We ran rev-vdW-DF2 on Al(iPr-amd)(CH3) adsorbed on Al-terminated θ-CuAl2(001) (iPr-amd: N,N'-diisopropylacetamidinate) and found that its Al-N bond length within the adsorbate is 2.00 Å and its longest C-N bond length within the adsorbate is 1.53 Å.